| Compound | Symmetry | System | Theory | Remark | Result | measured |
|---|---|---|---|---|---|---|
| monoclinic Fe3IrPt6 | P2_1/m, No. 11 | Mössbauer hyperfine parameters of 193Ir | r2SCAN meta-GGA | - | quadrupole splitting (Ir) 0.43 mm/s; field gradient Vzz (Ir) 2.59 ×10²¹ V/m²; field gradient's asymmetry (Ir) 0.73 | - |
| orthorhombic Sr2IrC | Immm, No. 71 | Mössbauer hyperfine parameters of 193Ir | r2SCAN+rVV10 | - | quadrupole splitting (Ir) -13.80 mm/s; field gradient Vzz (Ir) -89.5 ×10²¹ V/m²; field gradient's asymmetry (Ir) 0.01 | - |
| hexagonal TiAuZn | P6_3/mmc, No. 194 | Mössbauer hyperfine parameters of 197Au | r2SCAN meta-GGA | - | quadrupole splitting (Au) 2.95 mm/s; field gradient Vzz (Au) 27.8 ×10²¹ V/m² | - |
| CrPd2Pt9 | P4/mmm | - | r2SCAN+SOC | - | orbital moments (spins along c, Pd) -0.011 μB; orbital moments (spins along a, Pd) -0.016 μB | - |
| hexagonal BaHfSi3O9 | P-6c2, No. 188 | La substitutional on Ba (LaBa), growth conditions most conducive to defect formation | r2SCAN with HSE06 band edges | - | formation energy with Fermi level in mid gap -0.10 eV | - |
| cubic SrPdAu4 | F-43m, No. 216 | Mössbauer hyperfine parameters of 197Au | r2SCAN meta-GGA | - | quadrupole splitting (Au) -2.60 mm/s; field gradient Vzz (Au) -24.5 ×10²¹ V/m²; field gradient's asymmetry (Au) 0.00 | - |
| tetragonal BaCo2N2 | I4/mcm, No. 140 | - | r2SCAN+SOC | - | orbital moments (spins along b, Co) 0.029 μB; orbital moments (spins along c, Co) 0.020 μB | - |
| bcc columbium | - | - | B3LYP | - | lattice constant a 3.332 Å | a = 3.301 Å (bcc, 298 K) |
| monoclinic CmIrO4 | P2_1/c, No. 14 | - | r2SCAN meta-GGA | - | states at Fermi level with spin-orbit coupling 0.37 per eV per atom | - |
| trigonal silver cobalticyanide | P-31m, No. 162 | conduction electrons | HSE06+SOC | - | Seebeck coefficient at 900 K (doping 1e+18 per cm³) -780 μV/K; Seebeck coefficient at 900 K (doping 1e+19 per cm³) -582 μV/K; Seebeck coefficient at 900 K (doping 1e+20 per cm³) -385 μV/K; Seebeck coefficient at 900 K (doping 1e+21 per cm³) -195 μV/K | - |
| monoclinic Sb2SeS2 | C2/m, No. 12 | - | HSE06+SOC | - | undoped Seebeck coefficient (600 K) -278 μV/K | - |
| rhombohedral Ti2FeNiSb2 | R3m, No. 160 | conduction electrons | HSE06+SOC | - | Seebeck coefficient at 300 K (doping 1e+18 per cm³) -734 μV/K; Seebeck coefficient at 300 K (doping 1e+19 per cm³) -536 μV/K; Seebeck coefficient at 300 K (doping 1e+20 per cm³) -340 μV/K; Seebeck coefficient at 300 K (doping 1e+21 per cm³) -163 μV/K | - |
| orthorhombic K2Fe2O(C2O4)2Cl2·4H2O | Fdd2, No. 43 | - | r2SCAN+SOC | - | magnetic anisotropy constant 0.028 MJ/m³; magnetic anisotropy energy 0.033 meV per magnetic atom | - |
| monoclinic Rb2LiNpS4 | P2/m, No. 10 | - | r2SCAN+rVV10 shifted to the HSE06 gap | - | direct absorption at 589 nm 18 per μm | - |
| orthorhombic ZnInON | Pmc2_1, No. 26 | p-type carriers | HSE06+SOC | - | Seebeck coefficient at 900 K (doping 1e+18 per cm³) 720 μV/K; Seebeck coefficient at 900 K (doping 1e+19 per cm³) 566 μV/K; Seebeck coefficient at 900 K (doping 1e+20 per cm³) 370 μV/K; Seebeck coefficient at 900 K (doping 1e+21 per cm³) 186 μV/K | - |
| Fe6AlSi | P4/mmm | - | r2SCAN+SOC | - | orbital moments (spins along c, Al) -0.002 μB; orbital moments (spins along c, Si) -0.003 μB; orbital moments (spins along a, Al) -0.001 μB; orbital moments (spins along a, Si) -0.003 μB | - |
| ThCr2Si2-type HoIr2Si2 | - | Mössbauer hyperfine parameters of 193Ir | r2SCAN meta-GGA | - | quadrupole splitting (Ir) -0.39 mm/s; field gradient Vzz (Ir) -2.54 ×10²¹ V/m²; field gradient's asymmetry (Ir) 0.00 | - |
| monolayer MoS2 on AuAl2(111) | - | - | r2SCAN+rVV10 | - | change of vacuum level on adding the sheet 0.359 eV | - |
| CdSi0.767Sn0.233P2 | I-42d, No. 122 | randomly mixed alloy | HSE06 hybrid DFT | - | calculated gap bowing 0.25 eV | - |
| half-Heusler DyNiBi | - | - | GW (G₀W₀@r2SCAN) | 4f levels left out | calculated least direct gap 0.97 eV; calculated band gap with spin-orbit coupling 0.42 eV; calculated least direct gap with spin-orbit coupling 0.94 eV | - |
| PdCr2O6 | Pnnm | - | r2SCAN+SOC | - | magnetic anisotropy constant 0.29 MJ/m³; magnetic anisotropy energy 0.084 meV per magnetic atom | - |
| BaDyFe4O7 | P1 | - | r2SCAN+U | - | rms displacement at 298 K (Fe, a) 0.107 Å; rms displacement at 298 K (Fe, b) 0.100 Å; rms displacement at 298 K (Fe, c) 0.100 Å; rms displacement at 298 K (O, a) 0.112 Å; rms displacement at 298 K (O, b) 0.111 Å; rms displacement at 298 K (O, c) 0.107 Å | - |
| tetragonal CsBrF | I4/mmm, No. 139 | - | r2SCAN+rVV10 shifted to the HSE06 gap | - | Abbe number 20 | - |
| rhombohedral Sc6AtO12 | R-3, No. 148 | - | r2SCAN meta-GGA | - | formation energy -3.09 eV/atom | - |
| triclinic C31H24N9O | P1, No. 1 | - | r2SCAN+rVV10 | - | energy above hull 322 meV/atom; cohesive energy 5.15 eV/atom; density 1.35 g/cm³ | - |
| tetragonal Nb2RhPt | I4/mmm, No. 139 | - | r2SCAN meta-GGA | - | field gradient Vzz (Nb) -0.92 ×10²¹ V/m²; quadrupole coupling size (Nb) 7.10 MHz; highest NQR line (Nb) 1.18 MHz; field gradient Vzz (Pt) -2.60 ×10²¹ V/m²; field gradient's asymmetry (Pt) 0.00 | - |
| monoclinic Ba2PtAg2 | C2/m, No. 12 | - | r2SCAN meta-GGA | - | field gradient Vzz (Pt) 20.4 ×10²¹ V/m²; field gradient's asymmetry (Pt) 0.44 | - |
| orthorhombic lithium metagermanate | Cmc2_1, No. 36 | Ge self-interstitial (Ge_i) | r2SCAN with HSE06 band edges | further charges may be stable | zero phonon line (electron capture at charge +4) 3.77 eV; relaxation energy (electron capture at charge +4) 1.31 eV; mean phonon energy (electron capture at charge +4) 46 meV; lower bound on the Huang Rhys factor (electron capture at charge +4) 28.5; classical barrier to nonradiative capture (electron capture at charge +4) 1.15 eV; emission peak if radiative (electron capture at charge +4) 2.46 eV | - |
| Mg4Ir2In5 | P2/m | 193Ir Mössbauer spectrum | r2SCAN meta-GGA | - | quadrupole splitting (Ir) -0.80 mm/s; field gradient Vzz (Ir) -5.09 ×10²¹ V/m²; field gradient's asymmetry (Ir) 0.36 | - |
| tetragonal Ti3Cu2Au | P4mm, No. 99 | Mössbauer hyperfine parameters of 197Au | r2SCAN meta-GGA | - | quadrupole splitting (Au) -1.02 mm/s; field gradient Vzz (Au) -9.64 ×10²¹ V/m²; field gradient's asymmetry (Au) 0.00 | - |
| La3CoGa2 | C2/c | - | r2SCAN meta-GGA | - | formation energy -0.43 eV/atom | - |
| monoclinic Ca3Ge | P2_1/m, No. 11 | - | r2SCAN meta-GGA | - | plasma frequency 0.39 eV; rms Fermi velocity 2.13 ×10⁵ m/s; resistivity times mean free path 773 ×10⁻¹⁶ Ω m²; lowest plasma frequency 0.20 eV; highest plasma frequency 0.56 eV; resistivity times mean free path along best axis 438 ×10⁻¹⁶ Ω m² | - |